First-principles data

Crystal	Symmetry	Theory	Theoretical band gap [eV]
HfAcF7	No. 11	TASK	8.99